First-principles data

Task: estimate the LAK on r²SCAN geometries result for an O atom (bonded to 1 In and 3 Zn; 2.65 Å from the defect) at interstitial H (charge +1; as a hydroxyl; nearest metals Zn at 2.4 Å, Zn at 2.5 Å, Ga at 2.6 Å, In at 2.8 Å and Zn at 2.8 Å) in amorphous InGaZnO4 (cooled at 270 K/ps) (remark: such values missed their lab check; a learned potential made the glass; includes a lasting rearrangement of the glass).
Answer: ¹⁷O quadrupole coupling constant (C_Q) -3.42 MHz